Calculated properties

Q: What does DFT-PBEsol give for the (100) surface of ordered Ga0.2Al0.8N (I-4, no. 82) (slab thickness = 3.5 Å)?
A: The valence band maximum below the vacuum level is 5.54 eV.